Calculated properties

Task: estimate the SevenNet-l3i5 (machine-learned potential) result for orthorhombic BaSrGa2H10 in No. 44.
Answer: softest optical mode frequency at q = 0 (negative if unstable) -201.7 cm-1

Experiment gives BiCoO3 (tetragonal perovskite, P4mm) an ordered moment of 3.24 μB (for Co, 5 K, neutron powder diffraction).
Task: estimate the r²SCAN result for rhombohedral bismuth cobaltite (BiCoO3) in No. 160.
Answer: density of states within about 0.2 eV of the Fermi energy 0.621 states/eV per atom, spin polarisation near the Fermi level -62.64 % and largest single-site spin moment (m_max) 2.087 μ_B

Task: estimate the BEEF-vdW result for monoclinic InAl3STe5 in No. 8.
Answer: ΔHf -0.45 eV atom⁻¹

Q: What does r²SCAN give for FeCoNi2 in I4/mmm?
A: The magnetic moment is 1.48 μ_B/atom.

Task: estimate the PBEsol+U result for cubic Mg6TiSe8 in No. 225.
Answer: single-crystal elastic constant C44 34.48 GPa, νH 0.230, polycrystalline longitudinal sound velocity 4.930 km s⁻¹, transverse wave speed cT in a polycrystalline solid 2.919 km s⁻¹ and Debye temperature (elastic) 347.4 K

Task: estimate the HISS result for tetragonal SrMnZnAs in No. 129 (cell parameters taken from SrMnZnP) (remark: doubtful: a control may not isolate what it is meant to, or may not be quite as described).
Answer: magnetic moment 1.17 μ_B/atom

Q: What does BLYP give for AlAsO4 in Cmcm (remark: doubtful)?
A: The hole effective mass mh* harmonically averaged over directions is 2.970 m_e.

Task: estimate the LDA result for Pd7PbAs2 in I4/mmm.
Answer: computed band gap 0.00 eV

Task: estimate the HSE06+BSE result for ZnO2 in Pa-3.
Answer: electron–hole binding energy of the lowest direct excitonic state 1.326 eV, optical gap (lowest bright exciton) 3.208 eV, optical reflectivity at a wavelength of 589 nm 10.29 % and index of refraction n for 589 nm light 1.945

Q: What does EAM (force field) give for orthorhombic Ti2Co3NiAl10 in No. 38 (+1.6% [010] uniaxial strain)?
A: The elastic strain energy is 1.165 meV per atom and the uniaxial normal stress (compression negative) is 1.479 GPa.

Q: What does GGA-PBEsol give for hexagonal Ag3C in No. 182 (cell parameters taken from Pd3C)?
A: The optical reflectivity at a wavelength of 589 nm is 48.20 %, the index of refraction n for 589 nm light is 2.700, the extinction coefficient at 589 nm is 2.675, the index of refraction n for 193 nm light is 1.561 and the extinction coefficient at 193 nm is 1.637.

Task: estimate the HSE result for triclinic Ta2In2O2BrCl7 in No. 1.
Answer: computed band gap 2.05 eV